First-principles data

Compound & Symmetry & System & Theory & Remark & Result \\
\hline
Cs2Y2S3Te & P3m1 & neutral Y-site vacancy (V_Y) (next to 6 S), 32-site supercell, all Δμ = 0 relative to the elemental phases & vdW-DF2 & doubtful: it includes the strain energy of another functional's geometry & ΔEf 8.7 eV \\
AcCN2F & P2_1/m & - & SevenNet-0 (machine-learned potential) & without LO-TO splitting & highest optical phonon frequency at Γ 1909 1/cm \\
MgCd2S3(010) surface & Cmc2_1 & thickness t = 10.6 Å & DFT (PBEsol) & - & ionisation energy 6.2 eV \\
Cd3ZnSTe3 & R3m & (11-20) surface, 11.0 Å film & HSE12 & - & ionisation energy 6.0 eV \\